Computed values

La2MgPd4Ga3 (#115) / r²SCAN / lanthanum 5d density of states at the Fermi energy per eV per lanthanum atom: 0.95 / lanthanum 4f density of states at the Fermi energy per eV per lanthanum atom: 0.11 / palladium 4d density of states at the Fermi energy per eV per palladium atom: 0.25 / gallium 4s density of states at the Fermi energy per eV per gallium atom: 0.060 / gallium 4p density of states at the Fermi energy per eV per gallium atom: 0.75
BaMgAg4In2 (#166) / r²SCAN / barium 5d density of states at the Fermi energy per eV per barium atom: 0.88 / silver 4d density of states at the Fermi energy per eV per silver atom: 0.053 / indium 5s density of states at the Fermi energy per eV per indium atom: 0.065 / indium 5p density of states at the Fermi energy per eV per indium atom: 0.81